PET-OMat-S (machine-learned potential) gives a (001)-oriented surface of C49 hafnium disilicide [Cmcm, #63] (9.1 Å thick) a surface energy σ of 1.52 J m⁻². PET-MAD-S 1.6 (machine-learned potential) predicts that a (101)-oriented surface of Cu$_2$Al$_3$ [I4/mmm, #139] (10.9 Å thick) has a surface energy σ of 1.36 J m⁻². DFT-PBEsol predicts that the (111) surface of Pt3Hg [Pm-3m] (9.2 Å film) has a surface energy σ of 1.26 J m⁻². PET-OMat-S (machine-learned potential) gives a (110)-oriented surface of chalcopyrite-type zinc tin phosphide (3.9 Å thick) a surface energy σ of 0.57 J m⁻². PET-MAD-S 1.6 (machine-learned potential) predicts that the (10-10) surface of wurtzite CdTe [P63mc] (11.9 Å film) has a surface energy σ of 0.24 J m⁻². DFT-PBEsol gives a (10-10)-oriented surface of AuFeTe$_2$ [P-3m1, #164] (14.3 Å thick) (remark: doubtful) a surface energy σ of 0.61 J m⁻². DFT (LDA) gives a (11-20)-oriented surface of Sn$_3$CGe$_2$ [P3m1, #156] (8.1 Å thick) (remark: doubtful: it includes the strain energy of another functional's geometry) a surface energy σ of 0.74 J m⁻². DFT (LDA) predicts that the (11-20) surface of trigonal BaSi2 [P-3m1] (4.0 Å film) (remark: doubtful: it includes the strain energy of another functional's geometry) has a surface energy σ of 0.79 J m⁻².